First-principles data

At the DFT (PBEsol) level, Cd3Mg4O7 [Imm2] (+0.5% uniaxial deformation along [010]) shows a m_e* of 0.24 m_e.
According to PBE+D3(BJ), Mo4S3Se2Te3 [Pm] ((001) biaxial strain, ε = +3%) has a distance from sulfur to the furthest atom in its first coordination sphere of 2.446 Å and a strain along the (001) plane normal of -1.398 %.
At the PET-OMAD-S (machine-learned potential) level, Sn5Ge7Si4 [P3m1] (remark: without LO-TO splitting) shows an ω_max(Γ) of 409 cm^-1.
According to PBE+D3(BJ), Ga2B3N4Sb [R3m] has a density of 5.734 g/cm^3, an average nearest-neighbor distance ⟨d_NN⟩ of 1.738 Å, a unit-cell edge length a of 2.798 Å, a c of 44.81 Å and a mean distance between the Sb site and its first-shell neighbors of 2.661 Å.